DFT results

compound & space group & observed & theory & remark & formation energy [eV/atom] \\
\hline
3R-tungsten disulfide & R3m, #160 & WS2 (C7, P63/mmc): formation enthalpy -259.4 kJ/mol (298.15 K) & SevenNet-l3i5+D3(BJ) (machine-learned potential) & - & -0.97 \\
RbBi$_{2}$ & Fd$\bar{3}$m, #227 & - & DFT-PBEsol & - & -0.31 \\
Pb$_{2}$SnTiO$_{6}$ & P4/mmm, #123 & - & SCAN & doubtful: it includes the strain energy of another functional's geometry & -2.08 \\
Li$_{2}$TaNbO$_{6}$ & R3, #146 & - & DFT-PBEsol & - & -2.73 \\
ordered Sn$_{0.125}$Si$_{0.875}$C & Pm, #6 & - & TPSS & doubtful: it includes the strain energy of another functional's geometry & -0.17 \\
Ga$_{2}$AlPAs$_{2}$ & Pm, #6 & - & DFT-PBE & doubtful: it includes the strain energy of another functional's geometry & -0.40 \\
Ge2N2O & C2/m & - & DFT-PBE & - & -0.40 \\
BaCaTiSnO$_{6}$ & I$\bar{4}$, #82 & - & SevenNet-0 (machine-learned potential) & - & -2.66 \\